Relaxed structures from a DFT study of these cases:
- the reaction Ti(NMe2)2* + F* + HNMe2(g) → Ti(NMe2)3* + HF(g) at a top Ti atom (originally bonded to 4 O and 2 F) on fluorinated anatase TiO2(101), with 10.3 F per nm²
- the reaction Ti(NMe2)3* + F* → Ti vacancy + TiF(NMe2)3(g) at a top Ti atom (originally bonded to 4 O and 2 F) on fluorinated anatase TiO2(101), with 10.3 F per nm²
- the reaction Ti* + 4 F* → Ti vacancy + TiF4(g) at a top Ti atom (originally bonded to 4 O and 2 F) on fluorinated anatase TiO2(101), with 10.3 F per nm²
- the reaction Ti* + 4 F* + 3 HNMe2(g) → Ti vacancy + TiF(NMe2)3(g) + 3 HF(g) at a top Ti atom (originally bonded to 4 O and 2 F) on fluorinated anatase TiO2(101), with 10.3 F per nm²
- the reaction Ti(NMe2)2* + F* + Ga(NMe2)3(g) → Ti(NMe2)3* + GaF(NMe2)2(g) at a top Ti atom (originally bonded to 4 O and 2 F) on fluorinated anatase TiO2(101), with 10.3 F per nm²
- the reaction Ti* + 4 F* + 3 Ga(NMe2)3(g) → Ti vacancy + TiF(NMe2)3(g) + 3 GaF(NMe2)2(g) at a top Ti atom (originally bonded to 4 O and 2 F) on fluorinated anatase TiO2(101), with 10.3 F per nm²
- a top Ti atom (originally bonded to 4 O and 2 F) carrying 2 NMe2 (the surface has 2 F fewer) on fluorinated anatase TiO2(101), with 10.3 F per nm²
- a top Ti atom (originally bonded to 4 O and 2 F) carrying 3 NMe2 (the surface has 3 F fewer) on fluorinated anatase TiO2(101), with 10.3 F per nm²

They can include metastable forms and reference structures, such as a clean host or a free molecule. Learned potentials proposed many of the starting structures, and made any amorphous part.

A slab (C6F21H18N3O84Ti48), relaxed in r2SCAN+rVV10 with the first 42 atoms held:
180
Lattice="11.3252 0 0 0 10.2475 0 0 0 35" pbc="T T F"
F 3.767 3.546 6.002
F 7.538 3.544 6.002
F 11.314 3.545 6
F 1.879 8.669 6.002
F 5.65 8.667 6.001
F 9.429 8.669 6.001
F 3.764 1.224 7.089
F 7.542 1.224 7.09
F 11.317 1.224 7.089
F 1.877 6.347 7.089
F 5.652 6.347 7.089
F 9.429 6.348 7.089
Ti 3.766 3.128 7.697
Ti 7.542 3.128 7.697
Ti 11.317 3.127 7.695
Ti 1.878 8.25 7.697
Ti 5.652 8.25 7.696
Ti 9.428 8.251 7.696
O 1.878 3.411 7.979
O 5.653 3.412 7.981
O 9.428 3.411 7.98
O 3.765 8.535 7.982
O 7.541 8.535 7.98
O 11.316 8.536 7.98
O 3.765 4.921 8.495
O 7.541 4.921 8.493
O 11.316 4.92 8.493
O 1.878 10.044 8.495
O 5.653 10.044 8.493
O 9.428 10.045 8.494
Ti 3.766 0.142 8.724
Ti 7.541 0.141 8.724
Ti 11.317 0.142 8.724
Ti 1.879 5.265 8.725
Ti 5.654 5.265 8.725
Ti 9.43 5.266 8.725
O 3.767 1.957 9.402
O 7.542 1.957 9.403
O 11.316 1.958 9.403
O 1.879 7.081 9.402
O 5.655 7.081 9.403
O 9.43 7.081 9.403
O 1.878 4.924 10.569
O 5.655 4.923 10.565
O 9.427 4.925 10.569
O 3.763 10.048 10.564
O 7.542 10.049 10.563
O 11.314 10.048 10.57
Ti 3.768 1.689 11.263
Ti 7.547 1.682 11.269
Ti 11.311 1.675 11.264
Ti 1.869 6.792 11.267
Ti 5.661 6.815 11.277
Ti 9.428 6.783 11.268
O 1.879 2.026 11.463
O 5.653 2.035 11.459
O 9.431 2.025 11.466
O 3.761 7.147 11.46
O 7.545 7.147 11.466
O 11.315 7.146 11.467
O 3.767 3.506 12.034
O 7.541 3.507 12.038
O 11.318 3.502 12.029
O 1.874 8.624 12.029
O 5.653 8.629 12.017
O 9.431 8.626 12.034
Ti 1.873 3.851 12.225
Ti 5.657 3.88 12.183
Ti 3.758 8.971 12.191
Ti 7.551 8.989 12.215
Ti 11.311 8.979 12.227
Ti 9.433 3.857 12.252
O 0 0.584 12.913
O 3.765 0.585 12.894
O 7.545 0.595 12.896
O 1.87 5.702 12.917
O 5.647 5.718 12.903
O 9.442 5.704 12.918
O 1.867 3.537 14.099
O 9.443 3.545 14.106
O 5.651 3.573 14.084
O 3.764 8.667 14.076
O 7.53 8.693 14.08
O 11.315 8.675 14.11
Ti 3.766 0.308 14.749
Ti 7.564 0.287 14.781
Ti 11.307 0.278 14.78
Ti 1.86 5.372 14.786
Ti 5.674 5.443 14.808
Ti 9.424 5.36 14.804
O 7.55 5.774 14.942
O 1.877 0.629 14.969
O 9.441 0.645 14.952
O 5.658 0.651 14.958
O 11.312 5.734 15.002
O 3.756 5.755 14.973
O 3.768 2.121 15.498
O 7.541 2.122 15.543
O 1.866 7.226 15.529
O 5.643 7.248 15.536
O 9.439 7.23 15.545
O 0.002 2.102 15.574
Ti 5.673 2.504 15.621
Ti 3.738 7.571 15.668
Ti 7.566 7.602 15.735
Ti 1.879 2.437 15.764
Ti 11.303 7.567 15.758
Ti 9.442 2.441 15.851
O 1.879 4.302 16.446
O 5.697 4.379 16.441
O 3.714 9.463 16.392
O 7.622 9.494 16.414
O 9.398 4.308 16.464
O 11.306 9.447 16.468
O 5.59 2.168 17.521
O 1.923 2.114 17.639
O 9.446 2.057 17.63
O 0.003 7.266 17.63
O 3.715 7.294 17.602
O 7.529 7.331 17.557
Ti 7.548 8.985 18.233
Ti 3.796 9.159 18.189
O 5.678 9.587 18.207
Ti 1.853 3.965 18.287
Ti 5.782 4.164 18.33
Ti 11.31 9.099 18.291
Ti 9.339 4.088 18.36
O 7.522 3.938 18.52
O 0.019 4.296 18.503
O 3.75 4.341 18.482
O 1.91 9.42 18.55
O 9.398 9.427 18.575
Ti 5.677 1.111 18.92
O 3.817 0.649 19.15
O 0.01 0.664 19.086
O 9.451 5.76 19.071
O 7.496 0.746 19.204
O 1.872 5.788 19.154
Ti 3.7 6.101 19.154
Ti 1.865 0.961 19.338
Ti 9.378 0.994 19.328
O 5.621 5.763 19.283
Ti 11.22 6.08 19.32
F 4.259 8.086 19.812
F 5.546 2.775 19.923
F 1.902 2.861 19.948
F 9.529 2.891 19.937
F 11.32 8.004 19.939
F 7.059 8.201 19.989
Ti 5.882 6.978 21.028
H 5.259 9.825 20.994
F 1.919 0.545 21.06
F 9.454 0.603 21.057
F 11.281 5.659 21.057
H 4.41 4.069 21.21
N 3.887 6.132 21.229
H 8.212 4.17 21.547
H 6.456 3.98 21.555
H 2.888 7.984 21.569
H 2.768 4.415 21.758
C 3.804 4.769 21.778
N 7.143 5.937 21.92
H 9.215 6.273 21.947
H 1.913 6.533 21.877
C 7.284 4.499 22.026
C 2.912 6.968 21.956
C 5.313 9.681 22.074
H 8.236 7.703 22.322
N 5.661 8.31 22.376
H 6.064 0.124 22.482
C 8.314 6.625 22.456
H 4.331 9.959 22.481
H 4.144 4.762 22.821
H 3.188 7.011 23.015
H 7.329 4.201 23.082
H 8.423 6.409 23.527
C 5.785 8.112 23.806
H 6.018 7.073 24.032
H 6.576 8.75 24.224
H 4.849 8.377 24.317

A slab (C6F21H18N3O84Ti48), relaxed in r2SCAN+rVV10 with the first 42 atoms held:
180
Lattice="11.3252 0 0 0 10.2475 0 0 0 35" pbc="T T F"
F 3.767 3.546 6.002
F 7.538 3.544 6.002
F 11.314 3.545 6
F 1.879 8.669 6.002
F 5.65 8.667 6.001
F 9.429 8.669 6.001
F 3.764 1.224 7.089
F 7.542 1.224 7.09
F 11.317 1.224 7.089
F 1.877 6.347 7.089
F 5.652 6.347 7.089
F 9.429 6.348 7.089
Ti 3.766 3.128 7.697
Ti 7.542 3.128 7.697
Ti 11.317 3.127 7.695
Ti 1.878 8.25 7.697
Ti 5.652 8.25 7.696
Ti 9.428 8.251 7.696
O 1.878 3.411 7.979
O 5.653 3.412 7.981
O 9.428 3.411 7.98
O 3.765 8.535 7.982
O 7.541 8.535 7.98
O 11.316 8.536 7.98
O 3.765 4.921 8.495
O 7.541 4.921 8.493
O 11.316 4.92 8.493
O 1.878 10.044 8.495
O 5.653 10.044 8.493
O 9.428 10.045 8.494
Ti 3.766 0.142 8.724
Ti 7.541 0.141 8.724
Ti 11.317 0.142 8.724
Ti 1.879 5.265 8.725
Ti 5.654 5.265 8.725
Ti 9.43 5.266 8.725
O 3.767 1.957 9.402
O 7.542 1.957 9.403
O 11.316 1.958 9.403
O 1.879 7.081 9.402
O 5.655 7.081 9.403
O 9.43 7.081 9.403
O 1.878 4.923 10.569
O 5.655 4.923 10.565
O 9.427 4.925 10.568
O 3.763 10.048 10.564
O 7.542 10.049 10.563
O 11.314 10.048 10.57
Ti 3.768 1.689 11.263
Ti 7.548 1.681 11.269
Ti 11.311 1.675 11.264
Ti 1.869 6.792 11.267
Ti 5.662 6.816 11.276
Ti 9.429 6.783 11.269
O 1.88 2.025 11.463
O 5.653 2.036 11.459
O 9.432 2.024 11.466
O 3.761 7.147 11.46
O 7.546 7.147 11.466
O 11.315 7.146 11.467
O 3.767 3.506 12.033
O 7.541 3.507 12.038
O 11.318 3.502 12.029
O 1.874 8.624 12.029
O 5.653 8.629 12.017
O 9.431 8.626 12.034
Ti 1.873 3.851 12.225
Ti 5.658 3.88 12.181
Ti 3.758 8.971 12.19
Ti 7.551 8.99 12.216
Ti 11.311 8.979 12.229
Ti 9.434 3.857 12.252
O 0 0.583 12.913
O 3.766 0.584 12.895
O 7.546 0.595 12.896
O 1.87 5.702 12.917
O 5.648 5.719 12.903
O 9.442 5.703 12.918
O 1.867 3.536 14.099
O 9.443 3.545 14.106
O 5.652 3.573 14.083
O 3.765 8.666 14.077
O 7.531 8.692 14.081
O 11.315 8.674 14.11
Ti 3.768 0.308 14.749
Ti 7.564 0.287 14.783
Ti 11.308 0.278 14.782
Ti 1.86 5.372 14.787
Ti 5.675 5.442 14.805
Ti 9.425 5.36 14.804
O 7.55 5.773 14.943
O 1.878 0.628 14.969
O 9.441 0.645 14.952
O 5.659 0.65 14.958
O 11.313 5.734 15.001
O 3.757 5.756 14.972
O 3.769 2.121 15.497
O 7.542 2.122 15.543
O 1.867 7.226 15.53
O 5.644 7.248 15.536
O 9.44 7.229 15.545
O 0.003 2.102 15.574
Ti 5.674 2.507 15.621
Ti 3.739 7.571 15.667
Ti 7.566 7.602 15.737
Ti 1.88 2.436 15.763
Ti 11.304 7.567 15.759
Ti 9.443 2.441 15.85
O 1.879 4.302 16.445
O 5.698 4.376 16.441
O 3.716 9.463 16.393
O 7.623 9.493 16.415
O 9.399 4.307 16.464
O 11.307 9.446 16.468
O 5.591 2.165 17.522
O 1.925 2.113 17.638
O 9.447 2.056 17.63
O 0.004 7.265 17.63
O 3.716 7.293 17.603
O 7.53 7.331 17.558
Ti 7.549 8.985 18.235
Ti 3.797 9.158 18.189
O 5.679 9.586 18.208
Ti 1.855 3.964 18.287
Ti 5.783 4.161 18.331
Ti 11.311 9.1 18.291
Ti 9.34 4.089 18.36
O 7.523 3.937 18.518
O 0.02 4.296 18.503
O 3.751 4.339 18.482
O 1.911 9.42 18.55
O 9.399 9.427 18.575
Ti 5.678 1.11 18.92
O 0.012 0.664 19.084
O 9.452 5.76 19.07
O 3.818 0.648 19.152
O 7.497 0.745 19.205
O 1.872 5.787 19.154
Ti 3.701 6.1 19.153
Ti 1.867 0.96 19.338
Ti 9.379 0.994 19.327
O 5.622 5.76 19.282
Ti 11.221 6.079 19.319
F 4.262 8.084 19.814
F 5.547 2.776 19.922
F 1.901 2.86 19.948
F 9.53 2.892 19.937
F 11.322 8.004 19.939
F 7.06 8.2 19.991
Ti 5.884 6.974 21.028
H 5.296 9.828 21.004
F 1.917 0.545 21.06
F 9.46 0.605 21.055
F 11.28 5.659 21.056
H 4.408 4.065 21.208
N 3.887 6.129 21.228
H 8.206 4.162 21.538
H 6.45 3.975 21.567
H 2.888 7.98 21.569
H 2.767 4.412 21.757
C 3.803 4.765 21.777
N 7.143 5.932 21.919
H 1.912 6.529 21.874
C 7.284 4.494 22.027
H 9.217 6.261 21.951
C 2.912 6.964 21.955
C 5.304 9.67 22.084
H 8.241 7.696 22.313
N 5.659 8.3 22.382
H 6.029 0.116 22.53
C 8.315 6.619 22.455
H 4.302 9.932 22.453
H 4.144 4.758 22.819
H 3.185 7.006 23.014
H 7.341 4.199 23.084
H 8.419 6.411 23.527
C 5.769 8.093 23.811
H 6.004 7.052 24.031
H 6.552 8.73 24.242
H 4.827 8.35 24.316

A slab (C6F21H18N3O84Ti48), relaxed in r2SCAN+rVV10 with the first 42 atoms held:
180
Lattice="11.3252 0 0 0 10.2475 0 0 0 35" pbc="T T F"
F 3.767 3.546 6.002
F 7.538 3.544 6.002
F 11.314 3.545 6
F 1.879 8.669 6.002
F 5.65 8.667 6.001
F 9.429 8.669 6.001
F 3.764 1.224 7.089
F 7.542 1.224 7.09
F 11.317 1.224 7.089
F 1.877 6.347 7.089
F 5.652 6.347 7.089
F 9.429 6.348 7.089
Ti 3.766 3.128 7.697
Ti 7.542 3.128 7.697
Ti 11.317 3.127 7.695
Ti 1.878 8.25 7.697
Ti 5.652 8.25 7.696
Ti 9.428 8.251 7.696
O 1.878 3.411 7.979
O 5.653 3.412 7.981
O 9.428 3.411 7.98
O 3.765 8.535 7.982
O 7.541 8.535 7.98
O 11.316 8.536 7.98
O 3.765 4.921 8.495
O 7.541 4.921 8.493
O 11.316 4.92 8.493
O 1.878 10.044 8.495
O 5.653 10.044 8.493
O 9.428 10.045 8.494
Ti 3.766 0.142 8.724
Ti 7.541 0.141 8.724
Ti 11.317 0.142 8.724
Ti 1.879 5.265 8.725
Ti 5.654 5.265 8.725
Ti 9.43 5.266 8.725
O 3.767 1.957 9.402
O 7.542 1.957 9.403
O 11.316 1.958 9.403
O 1.879 7.081 9.402
O 5.655 7.081 9.403
O 9.43 7.081 9.403
O 1.879 4.924 10.568
O 5.654 4.924 10.568
O 9.427 4.926 10.561
O 3.764 10.049 10.568
O 7.541 10.047 10.565
O 11.315 10.044 10.568
Ti 3.774 1.683 11.262
Ti 7.532 1.672 11.272
Ti 11.32 1.673 11.266
Ti 1.877 6.794 11.267
Ti 5.66 6.79 11.27
Ti 9.423 6.82 11.275
O 1.882 2.023 11.464
O 5.652 2.027 11.464
O 9.43 2.023 11.462
O 3.765 7.148 11.463
O 7.54 7.15 11.466
O 11.318 7.151 11.462
O 3.768 3.504 12.03
O 7.54 3.506 12.026
O 11.318 3.502 12.021
O 1.879 8.624 12.033
O 5.652 8.627 12.027
O 9.429 8.629 12.038
Ti 1.881 3.851 12.222
Ti 5.654 3.867 12.242
Ti 9.428 3.865 12.165
Ti 3.769 8.973 12.208
Ti 7.532 8.996 12.229
Ti 11.323 8.979 12.22
O 0.012 0.577 12.908
O 3.773 0.587 12.906
O 7.525 0.59 12.905
O 1.878 5.704 12.913
O 5.646 5.709 12.911
O 9.439 5.714 12.898
O 1.886 3.54 14.094
O 5.649 3.557 14.11
O 9.427 3.556 14.05
O 3.766 8.671 14.091
O 7.524 8.685 14.093
O 11.321 8.667 14.106
Ti -0.001 0.266 14.781
Ti 3.783 0.304 14.762
Ti 7.525 0.266 14.808
Ti 1.874 5.378 14.783
Ti 5.667 5.39 14.811
Ti 9.418 5.432 14.779
O 9.432 0.637 14.911
O 7.545 5.771 14.949
O 1.884 0.615 14.984
O 5.653 0.637 15
O 3.761 5.748 14.985
O 11.319 5.757 14.973
O 3.764 2.115 15.546
O 7.543 2.12 15.537
O 11.324 2.111 15.485
O 1.879 7.229 15.532
O 5.642 7.239 15.549
Ti 9.424 2.474 15.586
O 9.436 7.23 15.554
Ti 0.002 7.571 15.746
Ti 3.761 7.571 15.702
Ti 1.873 2.435 15.754
Ti 5.653 2.483 15.808
Ti 7.536 7.601 15.761
O 1.853 4.303 16.442
O 9.437 4.302 16.387
O 3.758 9.458 16.412
O 7.602 9.483 16.443
O 5.684 4.366 16.459
O 11.308 9.455 16.468
O 9.506 2.036 17.485
O 1.835 2.108 17.624
O 5.638 2.168 17.62
O 0.044 7.263 17.621
O 3.722 7.3 17.624
O 7.503 7.316 17.575
Ti 3.819 9.187 18.216
Ti 1.858 3.955 18.279
Ti 9.376 4.127 18.255
Ti 7.552 8.955 18.29
Ti 0.005 9.063 18.294
O 7.573 3.969 18.447
Ti 5.809 4.143 18.365
O 5.702 9.571 18.358
O 0.007 4.239 18.548
O 3.743 4.335 18.459
O 9.422 9.393 18.537
O 1.901 9.414 18.556
O 9.475 5.802 18.888
O 3.768 0.705 19.031
Ti 9.439 1.089 18.951
O 1.847 5.763 19.148
O 11.301 0.631 19.17
O 7.61 0.738 19.168
Ti 5.738 1.051 19.221
Ti 3.719 6.075 19.151
Ti 1.9 0.957 19.33
O 5.599 5.779 19.303
Ti 11.24 6.058 19.311
F 9.494 2.751 19.902
F 1.925 2.851 19.942
F 5.619 2.941 19.913
F 0.001 7.971 19.948
F 4.173 8.104 19.879
F 7.146 8.121 20.056
H 7.828 5.276 20.458
F 5.636 0.673 20.961
F 11.108 5.632 21.036
F 1.942 0.535 21.053
Ti 5.758 7.087 21.105
N 3.835 6.069 21.227
H 4.792 4.18 21.413
H 2.418 7.657 21.363
C 7.723 5.02 21.509
H 7.398 3.974 21.583
H 3.029 4.142 21.618
C 3.939 4.719 21.811
H 1.82 6.067 21.843
C 2.686 6.73 21.867
H 8.712 5.11 21.974
N 6.778 5.914 22.152
H 3.566 9.184 22.151
N 5.505 8.402 22.431
H 7.592 8.251 22.769
H 6.933 9.896 22.777
H 4.057 4.805 22.897
H 2.917 6.955 22.912
C 4.383 9.212 22.865
H 4.689 0.008 22.967
C 6.739 8.858 23.067
C 6.72 5.706 23.581
H 6.445 4.666 23.801
H 4.013 8.87 23.842
H 7.7 5.887 24.041
H 5.984 6.364 24.038
H 6.647 8.817 24.16

A slab (C6F21H18N3O84Ti48), relaxed in r2SCAN+rVV10 with the first 42 atoms held:
180
Lattice="11.3252 0 0 0 10.2475 0 0 0 35" pbc="T T F"
F 3.767 3.546 6.002
F 7.538 3.544 6.002
F 11.314 3.545 6
F 1.879 8.669 6.002
F 5.65 8.667 6.001
F 9.429 8.669 6.001
F 3.764 1.224 7.089
F 7.542 1.224 7.09
F 11.317 1.224 7.089
F 1.877 6.347 7.089
F 5.652 6.347 7.089
F 9.429 6.348 7.089
Ti 3.766 3.128 7.697
Ti 7.542 3.128 7.697
Ti 11.317 3.127 7.695
Ti 1.878 8.25 7.697
Ti 5.652 8.25 7.696
Ti 9.428 8.251 7.696
O 1.878 3.411 7.979
O 5.653 3.412 7.981
O 9.428 3.411 7.98
O 3.765 8.535 7.982
O 7.541 8.535 7.98
O 11.316 8.536 7.98
O 3.765 4.921 8.495
O 7.541 4.921 8.493
O 11.316 4.92 8.493
O 1.878 10.044 8.495
O 5.653 10.044 8.493
O 9.428 10.045 8.494
Ti 3.766 0.142 8.724
Ti 7.541 0.141 8.724
Ti 11.317 0.142 8.724
Ti 1.879 5.265 8.725
Ti 5.654 5.265 8.725
Ti 9.43 5.266 8.725
O 3.767 1.957 9.402
O 7.542 1.957 9.403
O 11.316 1.958 9.403
O 1.879 7.081 9.402
O 5.655 7.081 9.403
O 9.43 7.081 9.403
O 1.879 4.922 10.564
O 5.657 4.923 10.568
O 9.424 4.923 10.566
O 3.765 10.048 10.567
O 11.314 10.049 10.567
O 7.54 10.052 10.568
Ti 3.777 1.685 11.262
Ti 7.54 1.675 11.27
Ti 11.308 1.698 11.268
Ti 1.878 6.798 11.268
Ti 5.663 6.793 11.269
Ti 9.417 6.787 11.271
O 1.882 2.024 11.461
O 5.655 2.028 11.466
O 9.427 2.026 11.462
O 3.765 7.148 11.461
O 7.542 7.147 11.47
O 11.315 7.152 11.462
O 3.77 3.503 12.033
O 7.54 3.506 12.04
O 11.316 3.506 12.023
O 1.877 8.626 12.026
O 5.654 8.627 12.023
O 9.427 8.627 12.035
Ti 1.883 3.85 12.204
Ti 5.66 3.869 12.237
Ti 9.422 3.861 12.24
Ti 3.77 8.97 12.2
Ti 7.54 8.994 12.233
Ti 11.309 8.987 12.174
O 3.779 0.583 12.904
O 7.544 0.596 12.914
O 11.314 0.595 12.906
O 1.88 5.7 12.903
O 5.647 5.711 12.908
O 9.433 5.701 12.908
O 1.871 3.53 14.078
O 9.431 3.541 14.103
O 5.658 3.563 14.116
O 3.772 8.664 14.088
O 7.52 8.694 14.095
O 11.318 8.687 14.075
Ti 3.792 0.301 14.758
Ti 7.544 0.285 14.807
Ti 11.304 0.322 14.772
Ti 1.88 5.376 14.775
Ti 5.668 5.401 14.807
Ti 9.402 5.363 14.803
O 3.764 5.768 14.949
O 7.537 5.771 14.939
O 1.886 0.627 14.966
O 5.661 0.645 15.002
O 9.433 0.645 14.983
O 11.315 5.737 14.961
O 0.001 2.116 15.538
O 3.775 2.112 15.525
O 1.87 7.225 15.509
O 9.431 7.236 15.499
O 7.542 2.118 15.584
O 5.64 7.237 15.584
Ti 11.3 7.582 15.598
Ti 1.896 2.444 15.713
Ti 3.753 7.568 15.69
Ti 5.665 2.494 15.793
Ti 9.426 2.469 15.822
Ti 7.546 7.598 15.755
O 1.956 4.305 16.406
O 9.383 4.337 16.449
O 3.752 9.448 16.407
O 11.313 9.441 16.44
O 7.584 9.468 16.443
O 5.666 4.387 16.458
O 11.294 7.234 17.521
O 1.889 2.119 17.609
O 9.49 2.134 17.636
O 5.606 2.219 17.625
O 3.662 7.283 17.638
O 7.581 7.301 17.574
Ti 1.875 3.922 18.247
O 0.054 4.359 18.232
Ti 3.811 9.162 18.208
Ti 7.549 8.952 18.275
Ti 11.313 9.135 18.254
O 7.562 4.127 18.448
Ti 9.365 4.066 18.363
Ti 5.779 4.17 18.355
O 5.679 9.545 18.359
O 3.726 4.376 18.456
O 1.896 9.386 18.55
O 9.417 9.376 18.592
O 0.003 0.644 19.008
O 3.758 0.7 19.015
O 7.566 0.761 19.033
Ti 11.314 6.138 18.972
Ti 5.711 1.057 19.18
Ti 3.688 6.097 19.199
Ti 1.899 0.945 19.295
Ti 9.394 0.988 19.284
O 9.638 5.643 19.347
O 1.811 5.691 19.343
O 5.55 5.8 19.349
F 1.807 2.851 19.92
F 9.561 2.897 19.933
F 5.629 2.967 19.898
F 0.057 7.895 19.886
F 4.132 8.103 19.894
F 7.12 8.111 20.043
H 7.667 5.04 20.57
F 5.657 0.707 20.927
F 1.899 0.536 21.02
F 9.44 0.617 21.017
Ti 5.754 7.095 21.126
N 3.81 6.093 21.279
H 4.75 4.193 21.409
H 2.409 7.689 21.434
H 2.989 4.165 21.622
C 7.579 4.9 21.642
H 7.193 3.891 21.837
C 3.906 4.73 21.827
H 1.794 6.094 21.883
C 2.669 6.752 21.924
H 8.589 4.966 22.067
N 6.723 5.918 22.222
H 3.553 9.224 22.174
N 5.499 8.449 22.404
H 7.605 8.309 22.641
H 6.951 9.949 22.638
H 4.701 0.061 22.937
H 4.032 4.783 22.915
C 4.392 9.264 22.862
H 2.891 6.955 22.976
C 6.764 8.922 22.966
C 6.683 5.815 23.665
H 4.054 8.936 23.855
H 6.366 4.807 23.962
H 7.678 5.981 24.097
H 5.987 6.538 24.086
H 6.726 8.903 24.063

A slab (C6F21H18N3O84Ti48), relaxed in r2SCAN+rVV10 with the first 42 atoms held:
180
Lattice="11.3252 0 0 0 10.2475 0 0 0 35" pbc="T T F"
F 3.767 3.546 6.002
F 7.538 3.544 6.002
F 11.314 3.545 6
F 1.879 8.669 6.002
F 5.65 8.667 6.001
F 9.429 8.669 6.001
F 3.764 1.224 7.089
F 7.542 1.224 7.09
F 11.317 1.224 7.089
F 1.877 6.347 7.089
F 5.652 6.347 7.089
F 9.429 6.348 7.089
Ti 3.766 3.128 7.697
Ti 7.542 3.128 7.697
Ti 11.317 3.127 7.695
Ti 1.878 8.25 7.697
Ti 5.652 8.25 7.696
Ti 9.428 8.251 7.696
O 1.878 3.411 7.979
O 5.653 3.412 7.981
O 9.428 3.411 7.98
O 3.765 8.535 7.982
O 7.541 8.535 7.98
O 11.316 8.536 7.98
O 3.765 4.921 8.495
O 7.541 4.921 8.493
O 11.316 4.92 8.493
O 1.878 10.044 8.495
O 5.653 10.044 8.493
O 9.428 10.045 8.494
Ti 3.766 0.142 8.724
Ti 7.541 0.141 8.724
Ti 11.317 0.142 8.724
Ti 1.879 5.265 8.725
Ti 5.654 5.265 8.725
Ti 9.43 5.266 8.725
O 3.767 1.957 9.402
O 7.542 1.957 9.403
O 11.316 1.958 9.403
O 1.879 7.081 9.402
O 5.655 7.081 9.403
O 9.43 7.081 9.403
O 1.88 4.925 10.563
O 5.654 4.924 10.568
O 9.426 4.925 10.567
O 3.765 10.046 10.562
O 7.542 10.048 10.568
O 11.312 10.044 10.569
Ti 3.78 1.668 11.276
Ti 7.535 1.67 11.269
Ti 11.31 1.673 11.267
Ti 1.885 6.827 11.272
Ti 5.656 6.794 11.269
Ti 9.419 6.8 11.268
O 1.88 2.026 11.46
O 5.655 2.026 11.465
O 9.43 2.021 11.465
O 3.767 7.148 11.458
O 7.542 7.148 11.469
O 11.313 7.153 11.462
O 3.768 3.503 12.031
O 7.541 3.504 12.028
O 11.317 3.501 12.022
O 1.877 8.63 12.029
O 5.655 8.629 12.026
O 9.426 8.627 12.04
Ti 1.882 3.86 12.155
Ti 5.658 3.866 12.239
Ti 9.425 3.853 12.213
Ti 3.777 8.994 12.215
Ti 7.536 8.99 12.236
Ti 11.307 8.976 12.211
O 3.782 0.576 12.906
O 7.538 0.591 12.91
O 11.32 0.577 12.91
O 1.872 5.716 12.899
O 5.655 5.709 12.91
O 9.437 5.704 12.91
O 9.42 3.537 14.086
O 1.879 3.557 14.058
O 5.661 3.557 14.11
O 3.766 8.656 14.078
O 7.526 8.686 14.101
O 11.312 8.663 14.106
Ti 3.796 0.246 14.822
Ti 7.53 0.272 14.805
Ti 11.309 0.261 14.777
Ti 1.891 5.445 14.764
Ti 5.66 5.405 14.805
Ti 9.41 5.391 14.781
O 1.883 0.621 14.95
O 9.434 0.635 14.947
O 5.662 0.641 14.995
O 3.763 5.755 14.96
O 7.546 5.765 14.965
O 11.312 5.757 14.976
O 0.005 2.106 15.497
O 3.766 2.113 15.511
O 1.87 7.237 15.521
O 7.545 2.11 15.589
Ti 1.889 2.467 15.563
O 5.647 7.239 15.561
O 9.43 7.225 15.564
Ti 9.437 2.438 15.723
Ti 3.772 7.609 15.731
Ti 11.299 7.563 15.731
Ti 5.654 2.485 15.789
Ti 7.543 7.598 15.781
O 1.88 4.313 16.418
O 9.453 4.301 16.416
O 3.778 9.432 16.41
O 7.606 9.484 16.44
O 5.674 4.37 16.453
O 11.279 9.449 16.466
O 1.882 2.103 17.52
O 9.536 2.112 17.606
O 5.568 2.193 17.62
O 0.01 7.256 17.632
O 3.683 7.251 17.596
O 7.51 7.345 17.603
Ti 9.38 3.913 18.236
Ti 1.921 4.016 18.235
Ti 5.804 4.138 18.342
Ti 7.527 9.006 18.282
Ti 11.303 9.086 18.289
O 5.67 9.622 18.318
O 7.6 4.051 18.43
Ti 3.83 9.069 18.388
O 1.895 9.437 18.446
O 0.018 4.332 18.503
O 3.733 4.315 18.489
O 9.417 9.403 18.606
F 9.467 5.821 18.902
O 7.577 0.799 19.037
Ti 1.893 1.045 18.954
O 0.042 0.633 19.175
O 3.719 0.672 19.2
Ti 5.706 1.071 19.21
O 1.873 5.773 19.17
Ti 3.817 6.159 19.221
Ti 9.4 0.977 19.35
O 5.608 5.761 19.271
Ti 0.044 6.078 19.265
F 1.87 2.744 19.902
F 9.527 2.876 19.934
F 5.664 2.957 19.91
F 0.087 7.996 19.937
O 4.153 8.043 19.862
F 7.045 8.246 20.065
H 7.833 5.667 20.413
F 5.738 0.683 20.953
F 11.075 5.682 20.974
F 9.386 0.575 21.069
Ti 5.623 7.335 21.187
N 3.871 6.044 21.3
H 2.349 7.518 21.449
H 5.012 4.27 21.485
H 7.493 4.301 21.489
C 7.757 5.367 21.454
H 3.257 4.033 21.59
C 4.087 4.699 21.852
H 8.745 5.484 21.916
H 1.862 5.892 21.926
C 2.682 6.612 21.951
H 3.4 9.227 22.036
N 6.776 6.181 22.144
N 5.341 8.596 22.544
H 4.409 0.205 22.808
C 4.154 9.389 22.804
H 4.136 4.757 22.945
H 2.898 6.85 22.998
H 7.363 8.484 23.131
H 6.676 10.113 23.091
C 6.468 9.067 23.338
C 6.72 5.866 23.555
H 6.505 4.799 23.703
H 3.722 9.133 23.78
H 7.685 6.07 24.036
H 5.947 6.448 24.055
H 6.24 9.002 24.411
